Calculated properties

We ran r2SCAN shifted to the HSE06 gap on BiOF (P2₁/c) and found that its c-axis refractive index at 589 nm is 2.08, its RI (589 nm, ⊥ bc plane) is 2.09 and its refractive index at 589 nm for light polarized along b is 2.13. Experimentally, BiOF (zavaritskite, P4/nmm) has a refractive index of 2.213 (at 589 nm) and a refractive index of 2.213 (at 589 nm, in the basal plane).